At the r²SCAN level, the (10-10) surface of TaNbInC (P-6m2) (ending in In (out of Ta2In) over 2 Nb (out of Nb2In) and 2 C and, on the other side, ending in In (out of Nb2In) over 2 Ta (out of Ta2In) and 2 C) shows an average surface formation energy of 1.88 J/m^2 and a mean tensile surface stress averaged over in-plane directions of 2.1 N/m.
According to r²SCAN, Mg2Ca3Ba2 (1 1 0) (Cmmm) (outermost layer Ca, subsurface Ba) has a specific surface energy of 0.53 J/m^2.
At the r²SCAN level, a neutral missing Pd atom in PdAsS (P2_13) (in the palladium-rich limit) shows an E_f of 1.75 eV.
According to r²SCAN, Ag migration by the interstitial mechanism in LiTaO3 (R3c) (rhombohedral, charge +1) has an E_mig for 3D diffusion of 1.98 eV.
According to r2SCAN with HSE06 band edges, F on the O site in InScCu2O4 (P-3m1) (2d position, fractional coordinates 1/3, 2/3, 0.09) (remark: further charges may be stable) has a (0/+1) defect level above the top of the valence band of 2.04 eV and a (0/+1) defect level below the bottom of the conduction band of 0.07 eV.
At the HSE06 level, the (01-12) surface of MnSc2SnO6 (R3) (ending in O over O and 2 Sc, from the bulk band edges) shows an EA of 1.67 eV.
According to r²SCAN, a neutral missing In atom in In6Ba (P4/nbm) (at (0.25, 0.25, 0.16), Wyckoff 4g, in the In-rich regime) (remark: Another defect let the crystal relax to a form that is 5 meV per atom lower, so the crystal may be unstable, though in a metal so small a gain may come from the sampling of k-points) has an E_f of 0.71 eV.
According to HSE06, interstitial O in 2H-CuInO2 (P63/mmc) has a (0/+1) defect level above the top of the valence band of 0.67 eV and a (0/+1) defect level below the bottom of the conduction band of 1.01 eV.